Within MACE-MPA-0 (machine-learned potential), Cu1 In1 Sr1 Zn2 (space group Imm2) (remark: without LO-TO splitting) is found to have a highest Γ-point phonon frequency of 162 cm-1.

Within DFT-r2SCAN, N1 Sc2 Ti1 (space group Immm) (remark: without LO-TO splitting) is found to have a highest Γ-point phonon frequency of 547 cm-1.